When rhombohedral Mn2 Ni1 O6 Tl2 [R-3] is calculated with r²SCAN+U+rVV10, the nearest neighbours (Mn–O) is 1.91 Å, the nearest neighbours (Ni–O) is 2.04 Å and the nearest neighbours (Tl–O) is 2.54 Å.
We ran r2SCAN meta-GGA on orthorhombic Ca2 N1 Sn1 [Cmcm] and found that its mean Bader basin volume (Ca) is 14.2 Å³, its mean Bader basin volume (Sn) is 37.8 Å³ and its mean Bader basin volume (N) is 20.6 Å³.
We ran r²SCAN+rVV10 on orthorhombic Cu1 Rb2 S4 V1 [Fddd] and found that its bulk over shear modulus is 2.16, its longitudinal sound speed is 3.48 km/s, its transverse sound speed is 1.86 km/s, its mean sound speed is 2.08 km/s, its Debye temperature is 209 K and its minimum lattice thermal conductivity is 0.46 W/(m K).
When orthorhombic Mn2 Pt3 Rh3 [Pmmm] is calculated with r2SCAN meta-GGA, the nearest neighbours (Rh–Pt) is 2.70 Å and the nearest neighbours (Mn–Rh) is 2.71 Å.
We ran r²SCAN+rVV10 on orthorhombic I1 P1 S1 [P2_12_12_1] and found that its energy above hull is 6 meV/atom, its cohesive energy is 2.84 eV/atom, its density is 3.62 g/cm³ and its formation energy with spin-orbit coupling is -0.140 eV/atom.
When Cs4Rb2BiSb [P-6m2] is calculated with r²SCAN+rVV10, the mean Bader charge (Cs) is 0.62 e, the mean Bader charge (Rb) is 0.67 e, the mean Bader charge (Bi) is -1.89 e and the mean Bader charge (Sb) is -1.94 e.
When monoclinic ordered K0.5Li0.5LaBr4 [P2/m] is calculated with r²SCAN+rVV10, the electron density of states mass is 17 m_e, the effective density of conduction states at 300 K is 1.8e+21 per cm³, the distance to the next conduction band is 0.07 eV, the hole mass is 3.9 m_e, the hole density of states mass is 7.4 m_e and the effective density of valence states at 300 K is 5e+20 per cm³.
When HfFePt2 [P4/mmm] is calculated with r2SCAN meta-GGA, the resistivity times mean free path along worst axis is 18.3 ×10⁻¹⁶ Ω m² and the spin polarisation of current is -31 %.
When orthorhombic Al2 Ga1 Ir2 Ni1 Zr3 [Amm2] is calculated with r2SCAN meta-GGA, the permittivity at 633 nm (ε1) is 5.4 and the permittivity at 633 nm (ε2) is 25.
We ran r²SCAN+rVV10 on orthorhombic Bi2 Ga1 Li1 Rb2 [Ibam] and found that its calculated band gap is 0.56 eV.
When SrAg2As2 [P4/nmm] is calculated with r2SCAN meta-GGA, the mean Bader charge (Sr) is 1.47 e, the mean Bader charge (Ag) is -0.08 e and the mean Bader charge (As) is -0.65 e.
We ran r2SCAN meta-GGA on sodalite-type Li4Be3(AsO4)3Cl and found that its electron density of states mass is 0.61 m_e, its effective density of conduction states at 300 K is 1.2e+19 per cm³, its distance to the next conduction band is 1.25 eV, its hole mass is 16 m_e, its hole density of states mass is 22 m_e and its effective density of valence states at 300 K is 2.6e+21 per cm³.